hydroxyl-covered monoclinic ZrO₂(1̄11) with a bridging OH density of 4.5 × 10¹⁴ cm⁻², Zr atom (in C4H13N2OZr; bonded to 2 N and O, and to 2 O of the surface) of the adsorbed product of the step O-Zr(NMe2)3* + H2O → O-Zr(NMe2)2(OH)* + HNMe2 (earlier: Zr(NMe2)4 binds at O-H and loses NMe2 as HNMe2), coverage = 0.75/nm2 by HSE06 ΔSCF on r²SCAN+rVV10 geometries (remark: not checked against measurements; the product may have lower forms; less sure for a transition metal in a compound) → core-level Zr 3d5/2 binding-energy shift (relative to Zr bonded to 4 N in gaseous Zr(NMe2)4) 0.34 eV